Sn2CGe (Pmm2), at a pressure of 4.5 GPa by DFT (PBEsol) => longest distance from C to its first shell of neighbours 1.959 Å, change in volume -5.599 %
rutile MgF2, -1.2% biaxial strain parallel to (001) by DFT (PBEsol) => lattice constant a 4.583 Å, lattice constant c 3.087 Å, density 3.191 g/cm³, mean distance to the nearest neighbour 1.968 Å, shortest distance from Mg to its first shell of neighbours 1.968 Å, longest distance from Mg to its first shell of neighbours 2.001 Å [measured: unstrained MgF2 (P42/mnm): density = 3.18 g/cm³ (Irtran-1); unstrained MgF2 (sellaite, rutile type, P42/mnm): a = 4.621, c = 3.05 Å (291 K, X-ray diffraction)]